Computed values

1. Li2AlIrO4 (space group P2/m, no. 10), +1% biaxial strain in the (100) plane: DFT (r2SCAN) static relative permittivity 19.4
2. Rh5Ni (space group P4/mmm, no. 123): MACE-MPA-0 (machine-learned potential) lowest ω_opt(Γ) (< 0 if imaginary) 94.42 cm^-1